α-cristobalite SiO2(101) with 4.9 NH2/nm², reaction N-H* + Hf(NEtMe)4 → N-Hf(NEtMe)3* + HNEtMe (first ligand exchange), 1.63 nm² supercell; r²SCAN+rVV10 (remark: not checked against measurements; the surface is metastable, as it has a lower form); ΔE_ads before reaction (negative if bound): -0.97 eV; energy of the separated products relative to the separated reactants: -0.73 eV; reaction energy at the most stable site found, from separated reactants to separated products: -0.91 eV; reaction energy from separated reactants to adsorbed products, before desorption: -0.96 eV; desorption energy of the gaseous product: 0.23 eV
clean Si(111)-2×2 with adatoms, reaction SiH3CH3(g) → SiH3* + CH3* (dissociative adsorption; SiH3 goes to the Si rest atom and CH3 to the Si adatom) at an adatom and the nearest rest atom (bare Si and bare Si), cell area 1.54 nm²; rev-vdW-DF2//r²SCAN+rVV10 (remark: not checked against measurements); pre-reaction adsorption energy (negative = energetically favorable): -0.38 eV; reaction energy ΔE (separated reactants → product): -1.85 eV